{"formula": "Si(100)-(2×1), with one H on each dimer atom", "case": "etch step (*Si)2(*SiH)GeF + HF(g) → (*Si)(*SiH)GeF2 + *SiH (HF breaking the Ge-Si back bond; Ge in place of the reacting Si atom), 1.18 nm² cell", "xc": "RPBE//r²SCAN+rVV10", "remark": "r2SCAN+rVV10 missed its lab check on barriers", "E(TS) − E(adsorbed state) [eV]": 1.81, "relative energy of the transition state, with the separated reactants as zero [eV]": 1.62, "energy barrier for the back reaction [eV]": 1.24}
{"formula": "silanol-terminated SiO2(101) in the α-cristobalite structure, αOH = 4.9 OH/nm² (single silanols only)", "case": "reaction O-H* + Mo(NtBu)2(NMe2)2 → O-Mo(NtBu)(NHtBu)(NMe2)2* (addition across a double bond), 1.63 nm² cell", "xc": "ωB97M-V//r²SCAN+rVV10", "remark": "not checked against measurements", "barrier height referenced to the adsorbed state [eV]": 0.49, "ΔE‡ measured from the infinitely separated reactants [eV]": -0.66, "activation energy for the back reaction [eV]": 0.61, "max(Ej − Ei) over all states i and later states j of the reaction path [eV]": 0.49}
{"formula": "amorphous Al2O3 with 7.2 OH per 100 Å² of surface", "case": "reaction O-H* + Mo(NMe2)4 → O-Mo(NMe2)3* + HNMe2 (Mo(NMe2)4 = tetrakis(dimethylamido)molybdenum), 1.11 nm² cell", "xc": "optB88-vdW//r²SCAN+rVV10", "remark": "r2SCAN+rVV10 missed its lab check on barriers; a lower path may exist; a lower, reacted state exists; a structure isn't fully relaxed; one patch of a glass that a learned potential made; the slab has a lower form", "surface reaction barrier starting from the adsorbed state [eV]": 0.31}
{"formula": "GaN(0001) surface with spectator H adatoms away from the reaction site", "case": "reaction NH2* + H* → NH3(g) (recombinative desorption) at two neighbouring top atoms (Sc-NH2 and Ga-H), H on three top atoms in four, 1.05 nm² cell", "xc": "r²SCAN+rVV10", "remark": "this method missed its lab check on barriers; the surface rearranged as it relaxed", "activation energy [eV]": 2.23, "reverse barrier height with respect to the products in their adsorbed state [eV]": 0.61, "Ea,overall incl. desorption (largest energy increase from any state to a later one) [eV]": 3.18}